Compound	Symmetry	System	Method	Result
(001)-oriented ScRh$_{2}$Si$_{2}$ surface	I4/mmm	terminated by a half-occupied layer of Sc, with Si beneath	r²SCAN	outward displacement of the outermost Sc atoms relative to the slab centre -0.50 Å
(111)-oriented double perovskite Ba$_{2}$YBiO$_{6}$ surface	-	terminated by a half-occupied layer of Bi, with BaO$_{3}$ beneath	r²SCAN	outward displacement of the outermost Bi atoms relative to the slab centre -0.05 Å
(110)-oriented Ag$_{2}$CuAsS$_{4}$ surface	I$\bar{4}$	terminated by a half-occupied layer of AgCu, with S beneath	r²SCAN	outward displacement of the outermost Cu atoms relative to the slab centre -0.96 Å; outward displacement of the outermost Ag atoms relative to the slab centre -0.73 Å
(010)-oriented Ag$_{2}$GeTe$_{3}$ surface	Cc	Te-terminated, with GeTe beneath	r2SCAN+rVV10	outward displacement of the outermost Te atoms relative to the slab centre 0.24 Å
(001)-oriented Magnéli phase V$_{5}$O$_{9}$ surface	P$\bar{1}$	O-terminated, with V$_{2}$O and O beneath	r²SCAN	outward displacement of the outermost O atoms relative to the slab centre 0.43 Å
ferric selenite (Fe$_{2}$(SeO$_{3}$)$_{3}$)	P6$_{3}$/m	(10$\bar{1}$0)-oriented surface, O-terminated, with Se and 2 O beneath	r2SCAN+U	outward displacement of the outermost O atoms relative to the slab centre -0.33 Å
(110)-oriented Sr$_{2}$Ir surface	Fm$\bar{3}$m	terminated by a half-occupied layer of Sr$_{2}$Ir, with Sr$_{2}$Ir beneath	r²SCAN	outward displacement of the outermost Ir atoms relative to the slab centre -0.31 Å; outward displacement of the outermost Sr atoms relative to the slab centre -0.15 Å
(110)-oriented Rh$_{2}$MoO$_{6}$ surface	P4$_{2}$/mnm	terminated by 3 O, with Rh$_{4}$Mo$_{2}$O$_{6}$ beneath	r²SCAN	outward displacement of the outermost O atoms relative to the slab centre -0.01 Å
(10$\bar{1}$10)-oriented PbSb$_{2}$Te$_{4}$ surface	R$\bar{3}$m	Te-terminated, with Sb beneath	r2SCAN+rVV10	outward displacement of the outermost Te atoms relative to the slab centre -0.10 Å
TmPdAl	Pnma	(101) surface, ending in TmPd over Tm	r²SCAN	outward displacement of the outermost Pd atoms relative to the slab centre -0.22 Å; outward displacement of the outermost Tm atoms relative to the slab centre -0.12 Å
(010)-oriented Y$_{4}$CrOS$_{6}$ surface	Pmn2$_{1}$	terminated by 2 S, with Y and YO beneath	r²SCAN	outward displacement of the outermost S atoms relative to the slab centre -0.05 Å
(001)-oriented stannite CZGSe surface	I$\bar{4}$2m	terminated by a half-occupied layer of Cu, with 2 Se beneath	r²SCAN	outward displacement of the outermost Cu atoms relative to the slab centre -1.11 Å
(110)-oriented Al(OH)$_{2}$Br·2H$_{2}$O surface	C2/c	H-terminated, with Br beneath	r2SCAN+rVV10	outward displacement of the outermost H atoms relative to the slab centre -0.56 Å
CuCoO3	R-3	(01-12) surface, ending in 2 O over CuCo	r2SCAN+U	outward displacement of the outermost O atoms relative to the slab centre 0.01 Å
KZn(HPO4)(H2PO4)·H2O (100) surface	P-1	top layer H, then O (out of HO2), HO (out of HO2) and HO	r²SCAN	outward displacement of the outermost H atoms relative to the slab centre -0.32 Å
(010)-oriented SiNF surface	Pmn2$_{1}$	F-terminated, with Si beneath	r2SCAN+rVV10	outward displacement of the outermost F atoms relative to the slab centre 0.02 Å
(10$\bar{1}$1)-oriented Ag$_{3}$CuO$_{2}$ surface	R$\bar{3}$m	terminated by a half-occupied layer of Ag, with O beneath	r²SCAN	outward displacement of the outermost Ag atoms relative to the slab centre -1.33 Å
CoNi3Si4	P21/m	(100) surface, ending in half a plane of Ni over Si	r²SCAN	outward displacement of the outermost Ni atoms relative to the slab centre -0.08 Å
(001)-oriented Sn$_{2}$Nb$_{2}$O$_{7}$ surface	C2/m	terminated by a half-occupied layer of Sn, with O beneath	r²SCAN	outward displacement of the outermost Sn atoms relative to the slab centre -0.30 Å
Ag6SbF12	R-3	(0001) surface, ending in 3 F over 3 F and 3 Ag	r²SCAN	outward displacement of the outermost F atoms relative to the slab centre -0.02 Å
(102)-oriented La$_{2}$InGa surface	P4/mmm	La$_{2}$InGa-terminated, with La$_{2}$InGa beneath	r²SCAN	outward displacement of the outermost In atoms relative to the slab centre -0.09 Å; outward displacement of the outermost Ga atoms relative to the slab centre -0.20 Å
(021)-oriented Ba$_{2}$BiZrO$_{6}$ surface	P$\bar{1}$	O-terminated, with O beneath	r²SCAN	outward displacement of the outermost O atoms relative to the slab centre -0.54 Å
(010)-oriented BaSi$_{7}$N$_{10}$ surface	Pc	N-terminated, with Ba, 2 Si and 2 N beneath	r²SCAN	outward displacement of the outermost N atoms relative to the slab centre -0.01 Å
(110)-oriented CaSnO$_{2}$S surface	P4mm	terminated by a half-occupied layer of O, with CaSnS beneath	r²SCAN	outward displacement of the outermost O atoms relative to the slab centre -0.13 Å
barium zinc fluoride (BaZnF$_{4}$)	Cmc2$_{1}$	(100)-oriented surface, BaZnF$_{4}$-terminated, with BaZnF$_{4}$ beneath	r²SCAN	outward displacement of the outermost Ba atoms relative to the slab centre -0.12 Å; outward displacement of the outermost Zn atoms relative to the slab centre -0.13 Å
(10$\bar{1}$0)-oriented Ho$_{7}$PtI$_{12}$ surface	R$\bar{3}$	I-terminated, with I, I, Ho, I, Ho, I, I, Ho and HoPt beneath	r2SCAN+rVV10	outward displacement of the outermost I atoms relative to the slab centre -0.03 Å
BiCuS2	Pnma	(100) surface, ending in S over S and Bi2Cu2	r2SCAN+rVV10	outward displacement of the outermost S atoms relative to the slab centre 0.16 Å
Os2Al3	I4/mmm	(001) surface, ending in Al over Os	r²SCAN	outward displacement of the outermost Al atoms relative to the slab centre -0.08 Å
(101)-oriented KSn$_{2}$Cl$_{5}$ surface	I4/mcm	terminated by a half-occupied layer of Cl, with Cl and Sn beneath	r2SCAN+rVV10	outward displacement of the outermost Cl atoms relative to the slab centre 0.01 Å
(001)-oriented BaC$_{8}$ surface	Fddd	terminated by a half-occupied layer of Ba, with 8 C beneath	r²SCAN	outward displacement of the outermost Ba atoms relative to the slab centre -0.10 Å
(10$\bar{1}$0)-oriented PrPdSn surface	P$\bar{6}$2m	Pr-terminated, with Pd beneath	r²SCAN	outward displacement of the outermost Pr atoms relative to the slab centre -0.18 Å
(10$\bar{1}$)-oriented Y$_{6}$PtSe$_{5}$ surface	C2/m	Y-terminated, with Y$_{4}$PtSe$_{5}$ beneath	r²SCAN	outward displacement of the outermost Y atoms relative to the slab centre -0.35 Å